Simulation summary

According to r2SCAN+rVV10, a Co atom (in C5H5Co; bonded to 5 C, and to 4 Mo of the surface) of the adsorbed product of the step CoCp2 → Co(C5H5)* + C5H5* on clean (110) surface of molybdenum (areal coverage of 0.89 per square nanometer) (remark: the product may have lower forms) has a shortest bond length Co-C of 2.09 Å, a longest bond length Co-C of 2.12 Å, a shortest bond length Co-Mo (to the surface) of 2.34 Å, a longest bond length Co-Mo (to the surface) of 2.82 Å and a height above the adsorbate-free surface's top heavy atom of 1.8 Å.

According to optB86b-vdW on r2SCAN geometries, a potassium atom occupying a nickel lattice site (KNi) in dinickel silicide (Pnma, no. 62) (lowest-energy inequivalent site, rich limits bounded by the elemental phases or spontaneous vacancy formation, competing compounds not considered) (remark: not checked against measurements) has a solution energy (Ni-rich, K from bulk K) of 5.80 eV and a solution energy (Si-rich, K from bulk K) of 5.00 eV.

According to rev-vdW-DF2, the reaction AlH3(N(CH3)3)* → AlH3* + N(CH3)3* on Al-terminated D023-ZrAl3(110) (remark: this method missed its lab check) has an activation barrier from the adsorbed reactant of 0.71 eV and an energy of the transition state relative to the gas-phase reactant of -1.02 eV.

At the r2SCAN molecular dynamics level, a lattice In atom given an initial recoil energy in indium monophosphide (F-43m, no. 216) (primary knock-on atom with 4 bonds to P, directed along [-1 -0.72 0.65], 11° from head-on with a bonded neighbor, aimed 0.5 Å wide of the P atom 2.5 Å ahead, 144-atom system at 0 K) (remark: not checked against measurements; from the kinematics of one head-on collision with a free atom) shows a minimum H ion energy to give the threshold recoil (for any lasting damage) of 475 eV, a minimum He ion energy to give the threshold recoil (for any lasting damage) of 126 eV, a minimum B ion energy to give the threshold recoil (for any lasting damage) of 52.1 eV, a minimum F ion energy to give the threshold recoil (for any lasting damage) of 33.7 eV, a minimum Ar ion energy to give the threshold recoil (for any lasting damage) of 21.4 eV and a minimum As ion energy to give the threshold recoil (for any lasting damage) of 17.2 eV.

At the LAK on r2SCAN geometries level, an O atom (bonded to 1 In and 3 Zn; 2.95 Å from the defect) at interstitial H (charge -1; as H on metal; nearest metals Zn at 1.6 Å, Zn at 1.7 Å, Zn at 2.7 Å, In at 2.9 Å and Zn at 3.2 Å) in amorphous indium zinc oxide with an atomic In:Zn ratio of 1:3 (remark: such values missed their lab check; a learned potential made the glass; usually not the lowest form at this charge; includes a lasting rearrangement of the glass; the sign means little, as η is near 1) shows a quadrupole coupling C_Q of ¹⁷O of 1.63 MHz.

According to r2SCAN meta-GGA, brittle cleavage along a (001) sheet of Cu solutes occupying Mo lattice sites in moly disilicide (I4/mmm, no. 139) (C11b structure, Cu sheet of 2.44 nm⁻² or 1 per 4 primitive surface cells, uncharged cell, fracture plane between atomic layers spaced 1.33 Å, Si outermost on each face) (remark: not checked against measurements) has a change in the relaxed work of separation per Cu atom (its segregation energy from the crystal to the new surface, negative if it embrittles) of -2.18 eV, a relative change in the relaxed work of separation (from the pure crystal's) of -17.3 % and a relaxed work of separation (both faces together) of 4.08 J/m².

At the TASK on r2SCAN geometries level, ZnSe (F-43m) with I replacing 3.12% of the Se atoms (6.9×10²⁰ cm⁻³) (non-SOC calculation, ordered array of neutral impurities, host at its undoped r2SCAN lattice constants) (remark: the same calculation in HSE06 missed its lab check) shows a theoretical change in the band gap (undoped host with as many electrons in jellium) of -0.043 eV.

According to RPBE//r2SCAN+rVV10, the reaction B2H6(g) → BH3* + BH3(g) (dissociative adsorption) at the two atoms of one dimer (bare Si and bare Si) on otherwise hydrogen-terminated silicon (001)-(2×1) with one gallium atom just below the adsorption site (2.36 nm² surface cell) (remark: r2SCAN+rVV10 missed its lab check on barriers; a lower path may exist; no saddle was found; the path ends above the lowest product, and the step's own rise may be far lower) has an overall barrier (largest rise from any state to a later one, desorption included) of 1.29 eV.

At the r2SCAN meta-GGA level, wurtzite AlN with Ga on 16.7% of the cation sites and Gd on 16.7% of the cation sites (stress-free, one quasi-random Al32Ga8Gd8N48 cell, uniform polarization reversal through the layered hexagonal structure) (remark: not checked against measurements) shows a switching barrier of 298.8 meV per formula unit and an energy of the reversed state relative to the start, with the dopants left in place of 2.3 meV per formula unit.

At the LAK on r2SCAN geometries level, an O atom (bonded to 2 Ga and 1 Zn; 3.56 Å from the defect) at interstitial H (charge +1; as a hydroxyl; nearest metals Zn at 2.2 Å, Ga at 2.3 Å, Zn at 2.4 Å, Zn at 2.6 Å and Ga at 2.6 Å) in amorphous gallium zinc oxide with an atomic Ga:Zn ratio of 1:1 (remark: such values missed their lab check; a learned potential made the glass) shows a quadrupole coupling C_Q of ¹⁷O of 6.01 MHz.

At the rev-vdW-DF2 level, RuO2 on Al/Ru-terminated RuAl(110) shows a zero-point energy change on adsorption of 0.05 eV, a net Bader charge on the adsorbate of -2.47 e, a work function change on adsorption (one adsorbate per 1.01 nm²) of 0.01 eV and a highest harmonic wavenumber of the adsorbate of 489 cm-1.

At the r2SCAN meta-GGA level, an O atom (bonded to 3 In; to 4 In without the defect; 1.62 Å from the defect) at interstitial H (charge -1; as a hydroxyl; nearest metals In at 2.6 Å, In at 2.7 Å, In at 2.7 Å, In at 2.8 Å and In at 2.9 Å) in glassy In2O3 (remark: such values missed their lab check; a learned potential made the glass; it may ionize in a larger cell; metals trap two of the electrons, and in HSE06 such forms are almost never as stable as charge +1; includes a lasting rearrangement of the glass) shows a quadrupole coupling C_Q of ¹⁷O of 3.77 MHz and a field-gradient asymmetry η of 0.86.

According to HSE06 hybrid DFT, a selenium atom occupying an oxygen lattice site (SeO) in tetragonal barium titanium oxide (Wyckoff 1b, 2 × Ti at ⟨d⟩ = 2.05 Å, all Δμ = 0 relative to the elements) (remark: the perfect host is probably unstable at 0 K; not checked against measurements) has a formation energy with Fermi level in mid gap of 5.36 eV, a most stable charge with Fermi level in mid gap of 0.00 e, a formation energy with Fermi level at valence band top (charge +4) of -0.14 eV, a formation energy with Fermi level at valence band top (charge +2) of 2.36 eV and a formation energy with Fermi level at valence band top (charge 0) of 5.36 eV.

At the B3LYP-D4/C-PCM with no outer waters level, [Ca(C2H7O7P2)(H2O)5]⁺ dissolved in water (distorted pentagonal bipyramidal, singlet, ligand bound by 2 phosphoryl O, protonated at alcohol O and phosphoryl O ×3; ligand, in any protonation state: 1-hydroxyethane-1,1-diphosphonate) shows a O-H bond length of the most positive H of 0.974 Å, a zero-point energy of 624.1 kJ/mol and a coordination number of Ca of 7.

At the DLPNO-CCSD(T)/CBS//B3LYP-D4 plus ωB97M-V/SMD solvation level, the aqueous SiF3-OSiH3 + HF2⁻ reaction (Si–O cleavage, SiO2 cluster model) (1 further explicit water, etchant at 1 mol/L, associative path) (remark: this method missed its lab check; with so few waters the separated reactants lie too high, so the etchant seems too reactive) shows a Gibbs energy of the first intermediate relative to the separated reactants (adduct, 25 °C) of -21.0 kJ/mol, a Gibbs energy of the second transition state relative to the separated reactants (Si-O forms, 25 °C) of -0.1 kJ/mol, a Gibbs energy of the second intermediate relative to the separated reactants (adduct, 25 °C) of -6.6 kJ/mol, a Gibbs energy of the third transition state relative to the separated reactants (Si-O breaks and 2 H transfers, 25 °C) of 10.6 kJ/mol and a Gibbs energy of the product complex relative to the separated reactants (25 °C) of -31.3 kJ/mol.

At the level of a mean-field microkinetic model on r2SCAN+rVV10//rev-vdW-DF2 (worse than guessing on published processes), a three-pulse ALD cycle of Ni(CH2CHCH2)Cp then O2 then NH3 depositing Ni thermally on Ni(111) (doses: 10 Pa for 2 s then 100 Pa for 10 s then 100 Pa for 10 s, with 5 s purges) (remark: this model missed its lab check; the model has no sink for the precursor's carbon, so any that stays limits growth; saturation is unsure, as dense layers rebuild the surface; self-limited growth) shows a net Ni growth per cycle (300 °C) of 2.2 atoms/nm² and a net Ni growth per cycle (400 °C) of 2.2 atoms/nm².